Simulation summary

Task: estimate the G0W0@r²SCAN result for MnHf(BO3)2 (R-3) (start: r²SCAN).
Answer: Eg (G0W0/r2SCAN) 6.38 eV, minimum spin-conserving direct band gap (r2SCAN+G0W0) 6.39 eV, CBM exchange splitting ΔEex (G₀W₀/r²SCAN) 0.00 eV and exchange splitting of the valence band maximum from G₀W₀ on top of r²SCAN 0.00 eV

Q: What does DFT-PBEsol give for UB4 (P4/mbm)?
A: The Hubbard-I promotion energy of an f electron into empty conduction states is 0.1 eV.